First-principles data

Calculations on initially bare Cu(111), after adsorbing 9.1 N per nm² (0.66 nm² cell) with r2SCAN+rVV10 (remark: a rebuilt layer, which a real surface needn't reach) yield a number of broken back bonds in the cell of 37.
Calculations on TiN(111), with a full layer of O in the places of the next N, after adsorbing 19.4 Cl per nm² (0.93 nm² cell) with r2SCAN+rVV10 (remark: a rebuilt layer, which a real surface needn't reach) yield a number of broken back bonds in the cell of 45.
Calculations on the hydroxylated (0001) surface of α-Al₂O₃ (15.3 bridging OH per nm²) after OH-to-F exchange of 10.2 per nm² (1.37 nm² cell) with r2SCAN+rVV10 yield a number of broken back bonds in the cell of 0.0.
With r2SCAN+rVV10, we obtain for a rearranged form of bare β-Si3N4(0001), after replacing 2 N by 3 O at 5.3 places per nm² (1.50 nm² cell) (remark: a rebuilt layer, which a real surface needn't reach; the slab may be too thin) a number of broken back bonds in the cell of 1.
Calculations on NiSi(010) (Pnma, b < a and b < c) with 0.9 Cl atoms per nm² adsorbed on the clean surface (1.13 nm² cell) with r2SCAN+rVV10 (remark: the starting surface has a lower form) yield a number of broken back bonds in the cell of 0.0.
Calculations on initially clean monoclinic ZrO₂(1̄11) with 10.5 HF per nm² adsorbed (1.33 nm² cell) with r2SCAN+rVV10 (remark: a rebuilt layer, which a real surface needn't reach) yield a number of broken back bonds in the cell of 14.
Calculations on a hydroxylated β-Ga₂O₃(010) slab with initial terminal and bridging OH densities of 5.8 and 5.8 nm⁻², respectively, and Cl in place of 5.8 OH per nm² (1.37 nm² cell) with r2SCAN+rVV10 yield a number of broken back bonds in the cell of 0.0.
Calculations on the clean amorphous HfO₂ surface after O-to-S exchange at 10.0 sites per nm² (1.20 nm² cell) with r2SCAN+rVV10 (remark: a rebuilt layer, which a real surface needn't reach; one patch of a glass that a learned potential made; the slab may be too thin) yield a number of broken back bonds in the cell of 2.
Calculations on HCl-adsorbed a-InGaZnO₄ (6.0 HCl/nm², initially bare surface) (1.16 nm² cell) with r2SCAN+rVV10 (remark: a rebuilt layer, which a real surface needn't reach; one patch of a glass that a learned potential made) yield a number of broken back bonds in the cell of 7.
With r2SCAN+rVV10, we obtain for AlN(0001) (0.75 ML NH₂ and 0.25 ML NH₃ filling the Al top sites) + 8.0 HF adsorbed per nm² (1.00 nm² cell) (remark: the polar slab has an unscreened field) a number of broken back bonds in the cell of 0.0.
Calculations on O adsorbed on clean RuAl(110), coverage 23.9 nm⁻² (1.00 nm² cell) with r2SCAN+rVV10 (remark: a rebuilt layer, which a real surface needn't reach; r2SCAN+rVV10's magnetism here may be an artefact) yield a number of broken back bonds in the cell of 96.
Calculations on O/Pt(111) with 22.5 O atoms nm⁻² adsorbed on the originally clean surface (0.80 nm² cell) with r2SCAN+rVV10 (remark: a rebuilt layer, which a real surface needn't reach; r2SCAN+rVV10's magnetism here may be an artefact) yield a number of broken back bonds in the cell of 37.
Calculations on Br/Al(110) with 8.9 Br atoms nm⁻² adsorbed on the originally clean surface (0.90 nm² cell) with r2SCAN+rVV10 (remark: a rebuilt layer, which a real surface needn't reach) yield a number of broken back bonds in the cell of 7.
With r2SCAN+rVV10, we obtain for initially bare GaN(10-10), after adsorbing 9.1 HF per nm² (0.99 nm² cell) (remark: a rebuilt layer, which a real surface needn't reach) a number of broken back bonds in the cell of 3.
Calculations on N/Mo(110) with 4.8 N atoms nm⁻² adsorbed on the originally clean surface (0.84 nm² cell) with r2SCAN+rVV10 yield a number of broken back bonds in the cell of 0.0.
Calculations on N adsorbed on clean NiAl(110), coverage 1.1 nm⁻² (0.92 nm² cell) with r2SCAN+rVV10 yield a number of broken back bonds in the cell of 0.0.
Calculations on Si(100)-(2×1):H,OH (one OH and one H per dimer, every OH on the same side of the row) after substituting Cl for 0.8 OH per nm² (1.18 nm² cell) with r2SCAN+rVV10 yield a number of broken back bonds in the cell of 0.0.
With r2SCAN+rVV10, we obtain for α-cristobalite SiO₂(101) hydroxylated with 4.9 single silanols per nm², with Cl in place of 1.2 OH per nm² (1.63 nm² cell) a number of broken back bonds in the cell of 0.0.
Calculations on In₂O₃(111) (bixbyite phase, hydroxylated, 3.4 μ-OH/nm²) + 4.5 adsorbed HCl/nm² (1.78 nm² cell) with r2SCAN+rVV10 (remark: a rebuilt layer, which a real surface needn't reach) yield a number of broken back bonds in the cell of 3.
Calculations on initially bare Ir(100), after adsorbing 3.4 H per nm² (1.18 nm² cell) with r2SCAN+rVV10 yield a number of broken back bonds in the cell of 0.0.
Calculations on initially bare Ru(0001), after adsorbing 7.9 S per nm² (0.76 nm² cell) with r2SCAN+rVV10 yield a number of broken back bonds in the cell of 0.0.
With r2SCAN+rVV10, we obtain for initially bare Ni(100), after adsorbing 1.0 S per nm² (0.96 nm² cell) a number of broken back bonds in the cell of 0.0.
Calculations on wurtzite ZnO(0001), hydroxylated (5.6 bridging OH nm⁻²), after HCl uptake of 3.7 nm⁻² (1.08 nm² cell) with r2SCAN+rVV10 (remark: a rebuilt layer, which a real surface needn't reach; the polar slab has an unscreened field) yield a number of broken back bonds in the cell of 11.
Calculations on initially clean cubic TaN(100) with 2.6 nm⁻² of N replaced, each by 3 F (0.77 nm² cell) with r2SCAN+rVV10 (remark: r2SCAN+rVV10's magnetism here may be an artefact; the starting surface has a lower form) yield a number of broken back bonds in the cell of 0.0.
Calculations on H/Ge(100), coverage 7.8 H nm⁻², adsorbed on the clean p(2×2) buckled-dimer reconstruction (1.28 nm² cell) with r2SCAN+rVV10 (remark: a rebuilt layer, which a real surface needn't reach) yield a number of broken back bonds in the cell of 1.
Calculations on an H-decorated MoS₂ single layer, 1.4 H adatoms per nm² (1.40 nm² cell) with r2SCAN+rVV10 yield a number of broken back bonds in the cell of 0.0.
With r2SCAN+rVV10, we obtain for O/W(110) with 1.2 O atoms nm⁻² adsorbed on the originally clean surface (0.85 nm² cell) a number of broken back bonds in the cell of 0.0.
Calculations on F adsorbed on clean InP(110), coverage 20.4 nm⁻² (1.47 nm² cell) with r2SCAN+rVV10 (remark: a rebuilt layer, which a real surface needn't reach) yield a number of broken back bonds in the cell of 12.
Calculations on HF/TiO₂(110) (rutile, 1.7 molecules nm⁻² adsorbed on the clean surface) (1.15 nm² cell) with r2SCAN+rVV10 (remark: a rebuilt layer, which a real surface needn't reach; sensitive to the slab's thickness) yield a number of broken back bonds in the cell of 2.
Calculations on the reconstructed hydroxylated (0001) surface of hexagonal La₂O₃ with 10.0 of its OH groups per nm² replaced by chlorine (1.20 nm² cell) with r2SCAN+rVV10 (remark: a rebuilt layer, which a real surface needn't reach) yield a number of broken back bonds in the cell of 11.
Calculations on initially bare Si0.5Ge0.5(100), with buckled dimers (p(2×2)), after adsorbing 4.9 F per nm² (1.23 nm² cell) with r2SCAN+rVV10 (remark: a rebuilt layer, which a real surface needn't reach; one random arrangement of the alloy) yield a number of broken back bonds in the cell of 5.
Calculations on 4H-SiC(0001), with one H on each top Si atom, after adsorbing 24.4 O per nm² (0.98 nm² cell) with r2SCAN+rVV10 (remark: a rebuilt layer, which a real surface needn't reach; on the hexagonally stacked one of this polytype's two terraces) yield a number of broken back bonds in the cell of 40.